DFT results

We ran PBE0-D3(BJ) on the gas-phase reaction W(C6H6)2 → W(C6H6) + C6H6 and found that its r(W-C), leaving ligand, reactant geometry is 2.266 Å, its total Mayer-Wiberg bond order to the leaving ligand is 2.13, its QTAIM charge of the leaving ligand in the reactant is -0.55 e and its vertical electronic dissociation energy (unrelaxed fragments) is 428 kJ mol⁻¹.
We ran PBE0-D3(BJ) on the gas-phase reaction W(C6H6)(CO)3 → W(CO)3 + C6H6 and found that its r(W-C), leaving ligand, reactant geometry is 2.327 Å, its total Mayer-Wiberg bond order to the leaving ligand is 1.62, its QTAIM charge of the leaving ligand in the reactant is -0.27 e and its vertical electronic dissociation energy (unrelaxed fragments) is 357 kJ mol⁻¹.
We ran PBE0-D3(BJ) on the gas-phase reaction W(CO)3 → W(CO)2 + CO and found that its r(W-C), leaving ligand, reactant geometry is 1.894 Å, its total Mayer-Wiberg bond order to the leaving ligand is 1.44, its relaxed force constant of the bond that breaks is 423 N/m, its QTAIM charge of the leaving ligand in the reactant is -0.40 e and its vertical electronic dissociation energy (unrelaxed fragments) is 309 kJ mol⁻¹.
We ran PBE0-D3(BJ) on the gas-phase reaction W(C6H6)(CO)3 → W(C6H6)(CO)2 + CO and found that its r(W-C), leaving ligand, reactant geometry is 1.972 Å, its total Mayer-Wiberg bond order to the leaving ligand is 1.11, its relaxed force constant of the bond that breaks is 326 N/m, its QTAIM charge of the leaving ligand in the reactant is -0.38 e and its vertical electronic dissociation energy (unrelaxed fragments) is 297 kJ mol⁻¹.